Computed values

r2SCAN predicts that a configurationally random alloy of TiZr (50% Zr) in P6₃/mmc has a formation energy of 0.1 eV per atom.

r2SCAN gives Fe migration by the interstitial mechanism in BN (hexagonal, charge +1, unpaired electrons: 3) (remark: this method missed its lab check) a migration barrier (within the (0 0 1) plane) of 0.45 eV.

r2SCAN predicts that Ca₅Cu₆O₁₂ in P2/c has a theoretical least direct gap of 0.18 eV.

r2SCAN gives a (111)-oriented lacunar spinel GaV₄S₈ surface in F-43m (terminated by Ga over S) a work function of 5.4 eV.

r2SCAN predicts that a (110)-oriented Nb₃Ga₂ surface in P4/mbm (terminated by Ga over Nb) has a work function of 4.0 eV.

r2SCAN with HSE06 band edges predicts that Al vacancy in SrAl4O7 in C2/c (site 8f at 0.12 0.44 0.77) has a transition level above valence band (-1/-2) of 1.63 eV, a transition level below conduction band (-1/-2) of 3.92 eV, a transition level above valence band (-2/-3) of 3.31 eV and a transition level below conduction band (-2/-3) of 2.23 eV.

r2SCAN predicts that a (100)-oriented HfRhCuSn surface in F-43m (terminated by a half layer of RhCu over HfSn) has a surface energy of 1.8 J/m².

r2SCAN+rVV10 with HSE06 band edges gives a substitutional thulium impurity at the cesium site in anti-CdCl2-type cesium oxide (remark: further charges may be stable) a unpaired electrons outside 4f shells (charge +2) of 0.00, a unpaired electrons outside 4f shells (charge +1) of 1 and a unpaired electrons outside 4f shells (charge 0) of 0.00.